Computed values

SevenNet-0 (machine-learned potential) run on monoclinic Li2InRhO4 (lithium indium rhodium oxide) (space group P2/m, monoclinic) finished: lowest Γ-point phonon frequency excluding acoustic modes (imaginary reported as negative) = 83.19 cm^-1
r2SCAN meta-GGA run on orthorhombic intermetallic CaLaPdZn2 (space group Imm2, orthorhombic), +1.2% isotropic strain within the (100) plane finished: lowest Γ-point phonon frequency excluding acoustic modes (imaginary reported as negative) = 73.00 cm^-1
DFT (PBEsol) run on tetragonal intermetallic NbPt2Al (space group P4/mmm, tetragonal) finished: lowest Γ-point phonon frequency excluding acoustic modes (imaginary reported as negative) = 86.42 cm^-1, phonon contribution to the basal-plane electrical resistivity at 300 K = 19.08 μΩ-cm, c-axis electron-phonon resistivity at 300 K = 26.88 μΩ-cm, λep = 0.719, conduction-electron mean free path at 300 K = 6.666 nm
HSE06 hybrid DFT run on CaRhNiGe2 (space group I-4m2) finished: lowest Γ-point phonon frequency excluding acoustic modes (imaginary reported as negative) = 140.6 cm^-1
rVV10 run on trigonal Br3ClH2Sc2 (space group P3m1, trigonal) finished: lowest Γ-point phonon frequency excluding acoustic modes (imaginary reported as negative) = 21.22 cm^-1
SevenNet-0 (machine-learned potential) run on cubic RbTcF6 (rubidium technetium fluoride) (space group Fm-3m, cubic) finished: lowest Γ-point phonon frequency excluding acoustic modes (imaginary reported as negative) = 28.95 cm^-1
PET-OMat-S (machine-learned potential) run on hexagonal Ba2MgCl6 (barium magnesium chloride) (space group P-62m, hexagonal) finished: lowest Γ-point phonon frequency excluding acoustic modes (imaginary reported as negative) = -56.14 cm^-1
DFT (PBEsol) run on rhombohedral AsGa2N4Sb3 (space group R3m, rhombohedral), fixed In3Ga2N4As cell finished: lowest Γ-point phonon frequency excluding acoustic modes (imaginary reported as negative) = -78.93 cm^-1